DFT results

HSE06 gives Mg1 N2 Ta1 (No. 123) a density of states N(E) averaged over approximately E_F ± 0.2 eV of 0.147 states/eV per atom. GAM predicts that Cu1 Ni2 Pd1 Sc4 (No. 166) (+1% biaxial strain in the (10-10) plane, other dimensions held) has a density of states N(E) averaged over approximately E_F ± 0.2 eV of 0.766 states/eV per atom, an E(ε) − E(0) of 1.924 meV atom⁻¹ and an average in-plane stress (tensile positive) of 2.060 GPa. HSE03 predicts that L11 PtCu (No. 166) (+4.5% biaxial strain in the (11-20) plane) has a density of states N(E) averaged over approximately E_F ± 0.2 eV of 0.341 states/eV per atom, an average Fermi velocity of 9.769 10⁵ m/s, an E(ε) − E(0) of 59.50 meV atom⁻¹ and an average in-plane stress (tensile positive) of 14.29 GPa. r2SCAN predicts that LuSi (Cmcm) has a density of states N(E) averaged over approximately E_F ± 0.2 eV of 0.416 states/eV per atom, an average Fermi velocity of 5.410 10⁵ m/s, an unscreened plasma energy averaged over polarisation directions of 4.255 eV and an orientationally averaged ρλ figure of merit of 16.03 10⁻¹⁶ Ω m². r²SCAN+rVV10 gives Ge1 Li1 Rh2 (No. 225) a density of states N(E) averaged over approximately E_F ± 0.2 eV of 0.244 states/eV per atom, an average Fermi velocity of 8.855 10⁵ m/s, an unscreened plasma energy averaged over polarisation directions of 6.352 eV and an orientationally averaged ρλ figure of merit of 10.99 10⁻¹⁶ Ω m². PBEsol+SOC predicts that AuCu (Pm-3m) has a density of states N(E) averaged over approximately E_F ± 0.2 eV of 0.313 states/eV per atom. WC predicts that SrCu4Ag (F-43m) (on the lattice of SrPd4Ag) has a density of states N(E) averaged over approximately E_F ± 0.2 eV of 0.509 states/eV per atom. optB88-vdW gives HfMoB2 (Amm2) a density of states N(E) averaged over approximately E_F ± 0.2 eV of 0.158 states/eV per atom and an average Fermi velocity of 4.164 10⁵ m/s. HSE06 predicts that Al1 Nb1 (No. 227) (on the lattice of WAl) has a density of states N(E) averaged over approximately E_F ± 0.2 eV of 0.456 states/eV per atom. HSE06 predicts that CoCN2 (P63/mmc) has a density of states N(E) averaged over approximately E_F ± 0.2 eV of 0.266 states/eV per atom. rev-vdW-DF2 predicts that Au2GeSe3 (Imm2) has a density of states N(E) averaged over approximately E_F ± 0.2 eV of 0.351 states/eV per atom. r²SCAN+rVV10 gives NbNi5 (Cmmm) (remark: doubtful: the average over energy may be far from the value at the Fermi level itself, and can even change the other way) a density of states N(E) averaged over approximately E_F ± 0.2 eV of 0.827 states/eV per atom. r2SCAN gives Al1 Ca1 Ga3 (No. 107) (on the lattice of BaGa3Al) a density of states N(E) averaged over approximately E_F ± 0.2 eV of 0.267 states/eV per atom, an unscreened plasma energy averaged over polarisation directions of 5.082 eV, an intraband plasma energy for polarisation parallel to the basal plane of 5.626 eV, a free-carrier plasma energy in the c direction of 3.766 eV, an orientationally averaged ρλ figure of merit of 17.56 10⁻¹⁶ Ω m² and an in-plane ρλ product of 14.86 10⁻¹⁶ Ω m². SCAN+rVV10 predicts that N2 V1 W1 (No. 25) has a density of states N(E) averaged over approximately E_F ± 0.2 eV of 0.447 states/eV per atom and an average Fermi velocity of 4.096 10⁵ m/s. PBEsol+SOC gives Co1 Sc1 Si1 (No. 129) a density of states N(E) averaged over approximately E_F ± 0.2 eV of 0.676 states/eV per atom. HSE06 predicts that Mo5 W1 (No. 164) has a density of states N(E) averaged over approximately E_F ± 0.2 eV of 0.343 states/eV per atom.